Calculated properties

Task: estimate the GGA-PBEsol result for the (001) surface of rock-salt NaF [Fm-3m] (13.9 Å film).
Answer: ionization energy 6.82 eV

Q: What does r2SCAN+D3(BJ) give for a sheet of Pb3GeI8?
A: The ionization energy is 6.35 eV.